Simulation summary

[GGA-PBEsol] charge-compensated Ga/Sc co-doped polar orthorhombic ZrO₂ (Pca2_1) with Ga on 6.25% and Sc on 6.25% of cation sites and vacancies on 3.12% of O sites, unstressed, one Zr₂₈Ga₂Sc₂O₆₂ special quasi-random structure, single-domain, long axis labelled 1, positive 3 along the polarization relative to the fluorite parent phase (remark: not checked against measurements; the polar phase is strongly distorted; uncertain, as one strain is very soft; functionals disagree widely): piezoelectric coefficient d33 = -4.5 pm/V